compound  case  method  remark  calculated initial band gap Eg of the thin slab with its surface states [eV]  energy of the slab's highest occupied state with respect to vacuum prior to reaction [eV]  vacuum-aligned lowest empty level of the slab before the surface reaction [eV]  calculated E_gap (thin slab, incl. surface states, TS) [eV]  calculated E_gap (thin slab, incl. surface states, after reaction, any gas product removed) [eV]  E_HOMO − E_vac of the slab after the reaction step with any gaseous product removed [eV]
2×1-reconstructed Si(100) surface with each dimer atom capped by a single hydrogen atom  reaction Si-H* + GaEt3 → Si-Et* + GaHEt2 (ligand's swap with surface hydrogen), 1.18 nm² cell  HSE06-D3(BJ)//r2SCAN+rVV10  its k-points omit Γ, so the gap may be too wide  2.12  -5.50  -3.38  2.08  2.11  -5.30